When C8H6N2S6 (P21/c) (at 0.5 GPa) is calculated with r2SCAN+D3(BJ), the longest C bond length in the first coordination shell is 1.447 Å and the volume strain ε_V is -3.789 %.